With HSE06 on r²SCAN geometries, we obtain for an O atom (bonded to 1 In, 1 Ga and 2 Zn; 2.82 Å from the defect) (the higher in coupling of 2 such) at an O vacancy holding one H (charge -1; as H on metal; the missing O was bonded to 1 In, 1 Ga and 2 Zn; nearest metals Ga at 1.2 Å, Ga at 1.7 Å, Ga at 2.8 Å, Zn at 3.0 Å and In at 3.3 Å) in InGaZnO4 quenched into the amorphous state at 3 K ps⁻¹ (remark: such values missed their lab check; a learned potential made the glass; it may ionize in a larger cell; metals trap two of the electrons, and in HSE06 such forms are almost never as stable as charge +1) a ¹⁷O C_Q of 3.69 MHz.